First-principles data

Crystal	Space group	System	Method	Remark	Result
rhombohedral Bi2Te3	R-3m	substitutional Ti impurity at the Bi site, growth conditions chosen to minimise the dopant's formation energy, chemical potentials of -1.61 eV (Ti) and 0 eV (Bi) referenced to the elements	r2SCAN+rVV10 with HSE06 band edges	the defect may not keep this charge in a larger cell; not checked against measurements	defect formation energy ΔH_D,q (q = -2, E_F = E_V) 2.94 eV
non-crystalline In-Zn oxide of metal composition In:Zn = 1:3	-	O atom (bonded to 3 Zn; to 4 Zn without the defect; 2.60 Å from the defect) at interstitial H (charge +1; as a hydroxyl; nearest metals Zn at 2.3 Å, Zn at 2.4 Å, Zn at 2.5 Å, Zn at 2.8 Å and In at 3.3 Å)	r²SCAN	such values missed their lab check; a learned potential made the glass; includes a lasting rearrangement of the glass	¹⁷O NMR quadrupolar coupling parameter C_Q 5.07 MHz; EFG asymmetry parameter η 0.27
hydrolytic cleavage of the indium–phosphorus bond of the InP model compound In(OH)2(H2O)-PH2 by H2O in an aqueous medium	-	hydrolysis route, +1 explicit H2O, neat water	LC-ωPBE-D3(BJ)/SMD//B3LYP-D4	this method missed its lab check; includes the metal's uptake of water; the metal may hold too few waters	ΔG of the product complex vs. separated reactants (25 °C) 32.6 kJ/mol
reaction Me-amd* → CH3NC(CH3)NCH2* + H* on Ru(10-15) precovered with 23.6 B per nm²	-	1.35 nm² cell, Me-amd: N,N'-dimethylacetamidinate	harmonic transition-state theory on RPBE//rev-vdW-DF2	the surface itself rearranges; the layer rearranges into a higher form than its reference, and a lower one may exist; the barrier may be far too high, as the path may not begin at the reactant's lowest pose; the search may have missed a lower arrangement of the layer; the barrier may be too low, as DFT didn't follow the whole path	base-10 logarithm of the forward reaction rate constant in s⁻¹ at 200 °C -2.9; base-10 logarithm of the forward reaction rate constant in s⁻¹ at 300 °C -0.3; base-10 logarithm of the forward reaction rate constant in s⁻¹ at 400 °C 1.6
vapor-phase ligand metathesis of Hf(CH3)2Cl2 with Al(CH3)3 giving Hf(CH3)3Cl and Al(CH3)2Cl	-	-	ωB97X-D3(BJ)	-	first reactant's reacting Hf–Cl bond length 2.34 Å; MBO of the reacting Hf–Cl bond in reactant 1 1.10; Hirshfeld charge of Hf in the first reactant 0.72 e; bond distance d(Al–C) (reactant 2, reacting bond) 1.96 Å; Mayer bond index for the Al-C bond that reacts in the second reactant 1.05; net atomic charge of Al in the second reactant from Hirshfeld analysis 0.59 e
beta-SiC	-	substitutional Ni impurity at the Si site, 3C host, spin-1/2 center in the +1 charge state, symmetry close to C_3v	HSE	-	sum of C atomic spin populations 0.18 electrons; sum of Ni atomic spin populations 0.75 electrons; sum of Si atomic spin populations 0.06 electrons
layered hexagonal Al0.67Sc0.33N co-doped with 8.33 cat% Mg and 8.33 cat% Si, held flat	-	fully relaxed, single Al24Sc16Si4Mg4N48 SQS	DFT-LDA	not checked against measurements	energy relative to the wurtzite phase 41.4 meV per formula unit
surface reaction RhH(PF3)4_ads → Rh(PF3)4_ads + H_ads on Rh(111) with 1.9 × 10¹⁴ cm⁻² of preadsorbed PF3	-	1.57 nm² of surface per periodic cell	r2SCAN+rVV10//rev-vdW-DF2	the same calculation in rev-vdW-DF2 missed its lab check on clean surfaces' barriers; the slab's lower magnetic state isn't used	transition-state energy relative to the adsorbed reactant 0.12 eV; E_TS − E(gas-phase reactant) -2.90 eV